## Na2O4Rb2Ti (space group I-42m, no. 121)
ensemble Monte Carlo (on r²SCAN's valleys corrected by HSE06) results
percentage fall in electron velocity from its maximum on doubling the field at 600 K: 28 %
peak drift velocity v_p of electrons at 600 K: 1.024 10⁷ cm/s
E-field to attain 90% of max. electron velocity (600 K): 840 kV/cm
electron mobility parallel to the electric field at 600 K (Monte Carlo): 11 cm2/V·s
field E_p at the maximum of the 600 K electron velocity-field curve: 1100 kV/cm
ensemble-averaged electron energy at a field of 100 kV/cm and a lattice temperature of 600 K: 0.081 eV

## CuInMg2S4 (space group I-42m, no. 121)
ensemble Monte Carlo (on r²SCAN's valleys corrected by HSE06) results
percentage fall in electron velocity from its maximum on doubling the field at 600 K: 26 %
peak drift velocity v_p of electrons at 600 K: 1.156 10⁷ cm/s
E-field to attain 90% of max. electron velocity (600 K): 78 kV/cm
electron mobility parallel to the electric field at 600 K (Monte Carlo): 160 cm2/V·s
field E_p at the maximum of the 600 K electron velocity-field curve: 110 kV/cm
ensemble-averaged electron energy at a field of 100 kV/cm and a lattice temperature of 600 K: 0.263 eV

## ZB AsGa
ensemble Monte Carlo (on r²SCAN's valleys corrected by HSE06) results
percentage fall in electron velocity from its maximum on doubling the field at 600 K: 24 %
peak drift velocity v_p of electrons at 600 K: 1.096 10⁷ cm/s
E-field to attain 90% of max. electron velocity (600 K): 3.0 kV/cm
electron mobility parallel to the electric field at 600 K (Monte Carlo): 4000 cm2/V·s
field E_p at the maximum of the 600 K electron velocity-field curve: 4.5 kV/cm
ensemble-averaged electron energy at a field of 100 kV/cm and a lattice temperature of 600 K: 0.757 eV